Relaxed structures from a DFT study of these cases:
- an O vacancy with added H near the interface of amorphous SiO2 on amorphous InGaZnO4
- an O vacancy near the interface of amorphous SiO2 on amorphous InGaZnO4

They can include metastable forms and reference structures, such as a clean host or a free molecule. Learned potentials proposed many of the starting structures, and made any amorphous part.

A periodic cell (Ga20In20O149Si35Zn20, charge -1, net moment 1 μB), relaxed in HSE06:
244
Lattice="11 0 0 0 11 0 0 0 26.3236" pbc="T T T"
O 6.337 4.661 0.087
O 7.605 10.129 0.093
O 4.691 10.489 0.073
Si 9.252 10.064 0.173
O 6.744 1.949 0.361
O 1.174 7.466 0.517
O 9.851 0.514 0.631
Zn 8.726 2.112 0.614
O 1.686 2.465 0.636
O 4.332 3.027 0.563
Ga 6.227 0.242 0.748
Zn 0.134 5.733 0.659
In 4.872 6.339 0.694
O 1.975 10.406 0.79
O 9.202 6.009 1.134
O 9.751 8.962 1.252
O 6.302 7.875 1.466
In 0.786 0.815 1.614
Zn 2.942 3.554 1.845
Ga 0.602 8.515 2.061
O 8.975 3.159 2.204
O 0.889 4.751 2.216
In 8.345 7.519 2.171
O 4.33 5.393 2.514
O 6.327 10.955 2.544
Zn 5.237 9.182 2.724
Ga 10.592 3.614 2.909
O 2.251 8.193 2.927
O 0.596 10.199 3.098
O 6.027 2.886 3.186
O 10.556 7.364 3.183
O 3.814 10.493 3.16
O 0.298 1.96 3.251
O 3.153 2.478 3.404
Zn 7.824 2.42 3.569
Ga 5.602 4.608 3.641
Zn 3.549 6.909 3.599
In 4.878 1.199 3.682
O 7.136 5.661 3.892
Zn 0.71 5.919 3.933
O 8.018 8.639 3.922
Ga 2.317 9.819 3.917
O 5.078 7.972 4.273
Zn 7.318 10.406 4.257
O 8.573 0.853 4.473
O 10.332 4.473 4.566
In 10.734 0.6 4.731
O 2.367 6.113 4.916
In 9.865 8.24 4.936
Zn 6.779 7.309 5.026
Ga 2.633 2.227 5.12
O 1.9 0.538 5.242
O 4.878 4.748 5.38
In 8.433 4.946 5.436
O 5.721 10.825 5.354
O 2.665 9.026 5.613
O 4.46 2.097 5.688
O 7.355 3.162 5.653
O 10.757 9.828 5.809
Zn 4.788 9.044 5.917
O 8.601 6.934 5.99
O 0.19 7.025 6.116
O 1.968 3.573 6.21
Ga 3.233 5.018 6.215
O 10.322 1.868 6.368
Zn 10.983 3.7 6.381
Ga 1.912 7.542 6.439
In 8.17 1.402 6.565
Ga 5.653 3.518 6.631
Ga 4.792 0.709 6.923
O 6.229 7.889 6.964
O 8.268 10.401 7.149
In 2.057 10.487 7.17
O 9.532 4.776 7.33
O 3.045 6.419 7.387
Ga 10.04 6.636 7.545
O 4.308 10.041 7.58
O 6.19 1.676 7.659
O 6.654 4.864 7.667
Zn 10.127 9.841 7.664
O 3.034 1.238 7.783
O 4.092 3.933 7.824
Ga 7.559 8.842 7.809
O 1.642 8.628 8.145
Ga 2.577 2.895 8.335
O 9.257 8.159 8.313
Zn 10.532 1.698 8.42
Zn 5.774 6.578 8.398
O 0.441 0.007 8.47
O 8.651 2.253 8.463
Ga 8.012 3.99 8.608
O 0.738 3.257 8.702
O 0.404 6.169 8.8
In 2.352 6.949 9.344
Ga 6.571 1.423 9.507
O 4.409 7.608 9.515
O 6.883 9.22 9.489
Ga 10.87 4.641 9.62
Zn 4.851 4.07 9.745
In 4.738 9.609 9.662
O 6.633 3.268 9.909
O 9.022 4.811 9.947
Zn 1.004 9.614 9.973
O 5.023 0.595 10.07
O 3.184 2.917 10.169
O 6.396 6.16 10.415
O 3.579 5.501 10.528
O 7.743 0.752 10.757
In 8.386 9.723 10.798
O 2.837 10.081 10.792
O 10.365 10.324 10.829
In 3.243 1.074 11.103
O 1.449 7.928 11.063
Ga 8.023 5.813 11.197
O 0.616 4.91 11.296
Ga 4.848 6.705 11.29
O 9.878 2.45 11.433
Zn 2.445 4.204 11.449
O 9.082 7.223 11.653
In 7.844 2.65 11.75
Ga 10.692 0.844 11.855
O 1.378 1.556 12.043
O 4.8 8.438 12.079
In 0.198 6.854 12.315
O 5.84 2.481 12.384
O 7.693 4.604 12.548
Zn 10.67 3.79 12.602
In 2.751 8.868 12.708
O 7.626 9.471 12.707
O 4.661 5.68 13.047
O 3.712 1.146 13.165
O 2.559 4.137 13.408
O 2.272 6.82 13.363
O 10.022 10.995 13.411
Zn 8.58 7.914 13.459
Ga 5.824 9.19 13.498
Si 5.243 1.534 13.584
O 10.331 5.451 13.638
O 6.04 0.115 13.678
Zn 8.009 0.184 13.657
O 10.47 8.334 13.69
O 1.444 10.054 13.795
In 6.077 4.216 13.877
Si 3.211 5.59 13.857
In 2.01 2.081 14.041
O 8.343 2.071 13.976
O 10.963 2.671 14.158
Si 10.905 9.816 14.159
O 6.793 7.819 14.412
O 4.183 9.228 14.528
O 5.282 2.541 14.818
Si 9.562 2.519 14.964
Si 9.845 5.426 15.176
O 8.751 6.613 15.411
O 9.18 3.996 15.53
O 6.419 5.353 15.486
O 3.495 5.614 15.451
Si 7.115 6.754 15.611
O 10.379 9.971 15.705
O 2.179 2.029 16.019
O 0.122 5.681 16.117
Si 4.163 9.735 16.077
O 9.819 1.512 16.197
O 5.44 10.702 16.28
O 2.838 10.534 16.515
O 7.951 10.807 16.538
Si 9.564 10.987 16.658
Si 3.674 5.152 16.995
O 6.772 7.41 17.046
O 4.454 3.764 17.085
O 4.368 8.524 17.114
Si 2.559 1.005 17.169
Si 6.562 0.247 17.28
O 6.38 1.842 17.5
O 2.179 5.033 17.627
Si 0.651 5.551 17.62
O 4.551 6.154 17.925
Si 5.383 7.529 17.87
O 3.857 1.446 18.05
Si 5.01 2.576 17.998
O 10.024 10.738 18.177
O 1.374 0.881 18.258
O 0.592 7.04 18.264
O 10.68 4.57 18.469
O 6.474 10.554 18.735
Si 10.996 0.707 19.04
O 10.172 2.083 19.192
O 5.842 8.083 19.333
O 5.327 3.186 19.473
O 2.614 8.105 19.632
Si 10.377 3.582 19.71
Si 1.141 7.434 19.718
Si 5.928 9.61 19.912
O 3.093 4.181 20.445
O 4.4 9.925 20.361
O 0.286 0.1 20.5
O 0.171 8.486 20.465
O 9.073 4.04 20.56
O 1.233 6.091 20.594
O 0.637 3.557 20.714
Si 4.658 3.939 20.718
Si 3.347 8.83 20.888
O 5.292 5.41 20.995
Si 1.72 4.657 21.117
O 6.825 9.841 21.225
Si 0.629 9.778 21.341
O 2.202 9.63 21.699
O 4.008 7.666 21.805
O 4.809 3.057 22.06
Si 8.729 4.108 22.137
Si 4.981 6.441 22.203
O 7.371 3.33 22.488
O 8.575 5.646 22.598
O 6.177 0.987 22.698
O 1.845 4.798 22.71
O 6.386 7.064 22.653
O 10.879 9.829 22.749
Si 6.855 10.526 22.714
O 8.822 8.213 22.92
Si 6.037 2.553 22.981
O 9.967 3.536 22.993
O 8.434 10.78 23.056
Si 7.887 6.945 23.224
O 4.282 5.586 23.419
Si 9.462 9.606 23.445
O 6.166 9.621 23.818
Si 2.822 5.072 23.948
O 5.718 2.901 24.522
Si 10.373 3.508 24.559
O 0.557 2.404 24.675
O 2.817 3.687 24.799
O 2.275 6.332 24.819
O 7.734 6.839 24.842
O 9.746 9.598 25.034
O 2.764 0.878 25.103
O 10.648 4.954 25.239
O 8.953 3.152 25.337
O 2.943 8.945 25.321
Si 2.045 2.347 25.375
In 6.232 8.525 25.512
In 8.339 5.131 25.876
Si 2.548 7.476 25.941
Si 3.097 10.492 25.973
Si 5.71 3.148 26.139

A periodic cell (Ga20In20O149Si35Zn20, charge -2), relaxed in HSE06:
244
Lattice="11 0 0 0 11 0 0 0 26.3236" pbc="T T T"
O 6.281 4.619 0.118
O 7.658 10.169 0.115
O 4.667 10.545 0.065
Si 9.273 10.087 0.197
O 6.772 1.919 0.38
O 4.333 2.867 0.535
O 1.141 7.496 0.531
Zn 8.745 2.057 0.596
O 1.67 2.539 0.63
Ga 6.248 0.18 0.727
O 9.921 0.519 0.668
Zn 0.092 5.776 0.691
In 4.897 6.492 0.683
O 1.996 10.453 0.843
O 9.145 6.03 1.157
O 9.746 8.971 1.28
In 0.831 0.878 1.649
O 6.221 7.79 1.725
Zn 3.056 3.564 1.821
In 8.274 7.571 2.134
Ga 0.554 8.525 2.076
O 8.944 3.156 2.182
O 0.81 4.795 2.253
O 4.274 5.336 2.49
O 6.292 10.945 2.55
Zn 5.202 9.136 2.769
Ga 10.542 3.634 2.915
O 2.194 8.169 2.962
O 0.581 10.218 3.119
O 5.989 2.877 3.207
O 10.515 7.376 3.206
O 3.801 10.443 3.223
O 0.27 1.99 3.288
O 3.107 2.417 3.364
Zn 7.789 2.4 3.524
Ga 5.559 4.604 3.637
Zn 3.506 6.865 3.574
In 4.852 1.173 3.665
O 7.086 5.63 3.942
Zn 0.671 5.934 3.926
Ga 2.278 9.792 3.935
O 7.98 8.631 3.955
Zn 7.285 10.402 4.233
O 4.992 7.923 4.356
O 8.538 0.852 4.468
O 10.274 4.47 4.591
In 10.698 0.588 4.727
O 2.322 6.108 4.933
Zn 6.732 7.298 5.017
In 9.819 8.225 4.951
Ga 2.591 2.217 5.088
O 1.854 0.539 5.267
O 4.824 4.718 5.383
O 5.713 10.814 5.38
In 8.383 4.934 5.459
O 2.605 9.029 5.646
O 4.409 2.073 5.683
O 7.31 3.148 5.682
O 10.697 9.825 5.824
Zn 4.755 9.028 5.941
O 8.569 6.92 6.032
O 0.153 7.026 6.144
O 1.932 3.549 6.207
Ga 3.189 5.002 6.216
O 10.275 1.854 6.375
Zn 10.943 3.683 6.355
Ga 1.882 7.522 6.436
In 8.124 1.384 6.555
Ga 5.612 3.497 6.626
Ga 4.761 0.69 6.916
O 6.209 7.878 6.988
O 8.234 10.411 7.216
In 2.018 10.482 7.18
O 9.498 4.757 7.359
O 3.005 6.399 7.398
Ga 10 6.627 7.559
O 4.283 10.025 7.592
O 6.143 1.669 7.665
O 6.611 4.847 7.687
Zn 10.095 9.837 7.677
O 3.016 1.209 7.825
O 4.053 3.914 7.829
Ga 7.536 8.827 7.824
O 1.622 8.623 8.18
Ga 2.546 2.873 8.334
O 9.232 8.155 8.348
Zn 10.491 1.689 8.41
Zn 5.757 6.561 8.398
O 0.409 0.003 8.486
O 8.603 2.229 8.473
Ga 7.99 3.978 8.603
O 0.713 3.235 8.714
O 0.37 6.163 8.822
In 2.334 6.931 9.348
Ga 6.568 1.41 9.497
O 4.395 7.588 9.521
O 6.862 9.196 9.512
Ga 10.85 4.623 9.62
Zn 4.83 4.046 9.73
In 4.724 9.594 9.658
O 6.612 3.254 9.92
O 9.004 4.767 9.969
Zn 0.994 9.59 9.966
O 5.03 0.575 10.095
O 3.165 2.901 10.174
O 6.4 6.151 10.427
O 3.572 5.483 10.537
O 7.738 0.742 10.76
In 8.38 9.72 10.783
O 2.831 10.065 10.801
O 10.366 10.295 10.852
In 3.24 1.057 11.099
O 1.451 7.908 11.078
Ga 8.02 5.793 11.206
O 0.609 4.888 11.3
Ga 4.845 6.688 11.284
O 9.875 2.422 11.45
Zn 2.438 4.186 11.455
In 7.84 2.643 11.735
O 9.095 7.186 11.668
Ga 10.697 0.821 11.864
O 1.38 1.535 12.057
O 4.806 8.419 12.076
In 0.201 6.83 12.318
O 5.845 2.481 12.396
Zn 10.665 3.77 12.605
O 7.704 4.586 12.565
In 2.756 8.849 12.699
O 7.642 9.457 12.705
O 4.67 5.664 13.052
O 3.716 1.135 13.167
O 2.569 4.123 13.419
O 2.281 6.804 13.369
O 10.034 10.979 13.43
Zn 8.593 7.899 13.456
Ga 5.844 9.172 13.478
O 6.052 0.104 13.65
Si 5.248 1.52 13.583
Zn 8.021 0.176 13.657
O 10.356 5.428 13.657
O 10.48 8.315 13.698
O 1.458 10.03 13.802
In 6.082 4.199 13.883
Si 3.222 5.577 13.861
O 8.354 2.06 13.998
In 2.02 2.067 14.053
O 10.977 2.661 14.164
Si 10.919 9.795 14.166
O 6.811 7.804 14.414
O 4.214 9.204 14.517
O 5.285 2.519 14.825
Si 9.581 2.506 14.975
Si 9.869 5.411 15.193
O 8.768 6.594 15.417
O 6.433 5.339 15.489
O 3.51 5.614 15.455
O 9.209 3.981 15.555
Si 7.134 6.738 15.612
O 10.403 9.947 15.715
O 2.169 2.01 16.039
O 0.138 5.688 16.138
Si 4.209 9.732 16.054
O 9.861 1.496 16.201
O 5.47 10.727 16.231
O 2.882 10.526 16.479
O 7.975 10.817 16.515
Si 9.589 10.974 16.659
Si 3.696 5.16 17
O 4.476 3.772 17.087
O 6.805 7.393 17.051
O 4.427 8.546 17.114
Si 6.582 0.265 17.246
Si 2.594 0.977 17.165
O 6.404 1.857 17.491
O 2.203 5.029 17.632
Si 0.681 5.566 17.638
O 4.568 6.171 17.923
Si 5.42 7.536 17.878
O 3.889 1.444 18.037
Si 5.033 2.585 18.001
O 10.041 10.716 18.18
O 1.443 0.758 18.273
O 0.659 7.064 18.265
O 10.706 4.604 18.501
O 6.476 10.55 18.679
Si 0.046 0.664 19.032
O 10.3 2.08 19.1
O 5.886 8.095 19.336
O 5.338 3.202 19.475
Si 10.416 3.554 19.698
Si 1.202 7.452 19.725
O 2.675 8.128 19.652
Si 5.988 9.631 19.898
O 3.094 4.161 20.436
O 4.471 9.942 20.39
O 0.281 0.101 20.517
O 9.058 3.856 20.515
O 0.225 8.496 20.467
O 1.286 6.103 20.587
O 0.638 3.579 20.747
Si 4.665 3.971 20.715
Si 3.396 8.865 20.913
O 5.269 5.461 20.964
Si 1.742 4.668 21.134
O 6.958 9.924 21.14
Si 0.656 9.784 21.362
O 2.239 9.677 21.693
O 4.041 7.708 21.846
O 4.834 3.133 22.077
Si 8.76 4.241 22.058
O 8.689 5.851 22.086
Si 5.014 6.466 22.208
O 6.465 1.221 22.428
O 7.349 3.671 22.581
O 6.427 7.1 22.636
Si 6.938 10.69 22.599
O 1.885 4.831 22.719
O 10.907 9.805 22.765
Si 6.117 2.686 22.959
O 9.952 3.737 23.015
O 8.786 8.274 22.983
Si 7.986 6.886 23.095
O 8.494 10.822 23.079
O 4.314 5.615 23.423
Si 9.489 9.628 23.489
O 6.01 9.962 23.642
Si 2.849 5.117 23.971
O 5.76 2.832 24.52
O 0.592 2.454 24.606
Si 10.401 3.562 24.566
O 7.933 6.447 24.611
O 2.853 3.729 24.816
O 2.304 6.382 24.826
In 5.874 8.502 25.048
O 2.721 0.901 25.108
O 9.813 9.639 25.064
O 9.006 3.116 25.338
O 10.716 4.948 25.308
Si 2.048 2.392 25.373
O 2.911 8.979 25.353
In 8.302 5.026 25.959
Si 2.55 7.495 26.001
Si 3.084 10.533 25.994
Si 5.716 3.09 26.144

A periodic cell (Ga20In20O150Si35Zn20), relaxed in r2SCAN:
245
Lattice="11 0 0 0 11 0 0 0 26.3236" pbc="T T T"
Si 9.04 9.714 0.23
O 6.439 2.085 0.294
O 4.911 7.787 0.318
O 8.277 0.193 0.447
O 1.231 7.609 0.384
O 7.74 8.759 0.498
Zn 8.648 2.092 0.561
In 5.153 5.605 0.599
Ga 6.397 0.315 0.781
Zn 10.972 6.031 0.938
O 2.485 2.47 1.073
O 9.006 6.039 1.078
O 10.291 9.505 1.162
O 3.034 10.536 1.193
O 5.396 8.057 1.677
In 7.419 7.045 1.991
Ga 0.748 8.673 1.997
O 8.819 3.123 2.164
O 0.73 4.717 2.272
Zn 2.545 3.967 2.425
In 2.028 0.954 2.453
Zn 4.353 9.475 2.516
O 5.949 10.912 2.478
O 4.016 5.255 2.576
Ga 10.442 3.506 2.897
O 2.488 8.357 2.869
O 10.857 7.345 3.01
O 5.807 2.807 3.131
O 0.272 1.912 3.186
O 0.774 10.271 3.169
Zn 7.659 2.4 3.491
O 7.862 8.396 3.564
O 2.961 2.505 3.696
Ga 5.361 4.501 3.665
Zn 3.58 6.937 3.683
O 3.498 10.819 3.732
O 6.845 5.628 3.84
Zn 7.27 10.199 3.796
In 5.003 1.178 4.138
Zn 0.593 5.838 4.075
O 8.436 0.747 4.181
Ga 2.157 9.664 4.235
O 4.952 8.142 4.397
O 10.153 4.404 4.543
In 10.53 0.548 4.616
In 9.691 8.049 4.595
O 2.321 6.034 4.904
Zn 6.628 7.372 5.027
O 6.15 10.824 5.333
Ga 2.459 2.098 5.411
O 4.685 4.524 5.408
In 8.193 4.864 5.407
O 7.155 3.044 5.527
O 1.548 0.525 5.55
O 10.271 9.719 5.587
O 8.434 6.876 5.814
O 2.496 8.927 5.816
O 4.195 1.832 6.037
O 0.045 6.931 5.999
Zn 4.914 9.28 6
In 7.823 1.119 6.334
O 9.974 1.769 6.297
Ga 3.09 4.945 6.267
O 1.759 3.525 6.406
Zn 10.727 3.562 6.36
Ga 1.729 7.432 6.54
Ga 5.53 3.437 6.721
O 6.153 7.929 7.035
O 9.339 4.716 7.271
In 1.958 10.414 7.344
O 2.904 6.333 7.437
Ga 9.91 6.549 7.461
Zn 9.979 9.73 7.5
O 6.09 1.778 7.633
O 6.542 4.86 7.584
O 4.169 10.102 7.617
O 8.115 10.491 7.597
Ga 4.456 0.919 7.778
O 3.948 3.87 7.901
Ga 7.466 8.807 7.964
O 9.161 8.052 8.239
O 1.421 8.53 8.195
O 2.67 1.227 8.28
Zn 10.264 1.569 8.345
Ga 2.294 3.021 8.438
Zn 5.63 6.547 8.38
O 0.2 10.894 8.43
O 8.437 2.206 8.478
Ga 7.891 4.002 8.592
O 0.3 6.062 8.706
O 0.453 3.16 8.801
Ga 6.802 1.457 9.399
In 2.21 6.906 9.399
O 4.285 7.582 9.47
O 4.996 0.671 9.718
Ga 10.698 4.625 9.661
O 6.814 9.047 9.686
Zn 4.76 4.049 9.834
In 4.726 9.554 9.791
O 6.558 3.293 9.914
O 8.873 4.894 9.907
Zn 0.796 9.588 9.967
O 3.051 3.021 10.232
O 6.25 6.091 10.402
O 3.418 5.524 10.578
O 2.768 10.087 10.707
O 7.623 0.719 10.865
In 3.043 1.099 10.925
In 8.32 9.704 10.937
O 10.274 10.362 10.904
O 1.313 7.983 11.064
Ga 7.891 5.84 11.21
O 0.46 4.981 11.318
Ga 4.731 6.702 11.278
O 9.73 2.545 11.452
Zn 2.274 4.234 11.514
O 8.962 7.256 11.693
In 7.703 2.657 11.812
Ga 10.536 0.929 11.871
O 1.231 1.629 11.974
O 4.745 8.503 11.96
O 5.666 2.532 12.32
In 0.102 6.912 12.365
Zn 10.518 3.879 12.648
O 7.611 4.64 12.588
In 2.657 8.944 12.661
O 7.598 9.501 12.879
O 3.557 1.092 13.001
O 4.551 5.707 13.03
O 2.18 6.878 13.328
O 2.428 4.165 13.441
Ga 5.755 9.188 13.438
O 9.9 0.087 13.46
Si 5.061 1.517 13.47
Zn 8.513 7.897 13.54
O 5.91 0.136 13.573
O 10.403 8.421 13.723
O 1.363 10.192 13.719
O 10.371 5.521 13.776
Si 3.093 5.628 13.831
Zn 7.883 0.218 13.879
In 5.915 4.185 13.854
In 1.884 2.027 13.997
O 8.191 2.144 14.059
O 10.839 2.709 14.145
Si 10.841 9.919 14.151
O 6.577 7.663 14.252
O 4.066 9.226 14.395
O 5.035 2.486 14.736
Si 9.457 2.601 14.995
Si 9.78 5.507 15.279
O 3.382 5.679 15.42
O 8.624 6.676 15.351
O 6.361 5.244 15.49
Si 6.963 6.696 15.505
O 9.109 4.074 15.584
O 10.463 10.096 15.742
O 1.971 1.989 16.001
Si 4.046 9.684 15.96
O 5.406 10.54 16.169
O 7.944 10.853 16.234
O 9.755 1.634 16.256
O 10.913 5.8 16.388
O 2.768 10.537 16.406
Si 9.543 0.083 16.625
O 4.387 3.718 16.891
Si 3.575 5.085 16.91
O 6.591 7.417 16.893
O 4.14 8.416 16.94
Si 6.553 0.2 17.063
Si 2.442 0.966 17.125
O 6.292 1.778 17.289
O 2.109 4.841 17.562
Si 5.197 7.478 17.711
Si 4.946 2.545 17.817
Si 0.63 5.442 17.78
O 4.42 6.083 17.869
O 3.77 1.441 17.952
O 9.832 10.848 18.189
O 1.313 0.72 18.27
O 6.679 10.486 18.497
O 0.76 6.825 18.612
O 10.753 4.403 18.662
Si 10.968 0.548 19.129
O 5.694 8.077 19.125
O 5.337 3.236 19.237
O 10.374 1.975 19.603
O 2.779 8.225 19.604
Si 6.028 9.577 19.641
Si 1.534 7.242 19.948
Si 10.635 3.504 19.993
O 4.575 10.169 20.107
O 0.214 10.661 20.449
Si 4.995 3.951 20.625
O 5.134 5.572 20.665
O 2.104 5.945 20.739
Si 3.557 9.09 20.744
O 0.957 3.593 20.916
O 0.546 8.086 20.909
O 7.028 9.478 20.887
O 3.471 3.641 21.047
O 9.431 4.049 20.951
Si 2.168 4.488 21.442
Si 0.819 9.584 21.483
O 4.44 8.046 21.611
O 2.424 9.813 21.644
O 5.993 3.378 21.746
O 6.566 0.78 21.926
Si 5.209 6.659 21.857
O 6.78 6.862 22.15
Si 7.117 10.293 22.285
Si 9.223 3.88 22.541
Si 6.669 2.219 22.618
O 8.685 10.478 22.657
O 8.199 2.684 22.871
O 9.134 7.894 22.934
O 0.124 9.679 22.936
O 2.225 4.782 23.062
O 8.639 5.272 23.206
O 4.449 6.12 23.212
Si 7.991 6.787 23.193
O 10.61 3.606 23.315
Si 9.609 9.389 23.399
O 6.368 9.531 23.474
Si 2.95 6.013 23.819
O 1.927 7.302 23.89
O 5.913 2.059 24.035
O 7.461 6.898 24.722
Si 10.947 3.744 24.906
O 9.466 9.562 24.991
O 1.391 3.018 25.135
O 2.981 0.867 25.281
O 6.536 4.328 25.34
In 6.316 8.634 25.269
O 2.996 9.12 25.316
Si 5.767 2.915 25.384
O 10.846 5.281 25.408
O 3.193 6.179 25.491
Si 2.272 7.667 25.474
O 9.59 3.138 25.632
O 4.144 3.232 25.566
In 8.469 5.126 25.66
Si 2.732 2.396 25.806
Si 3.531 10.502 25.996
O 5.192 10.461 25.959
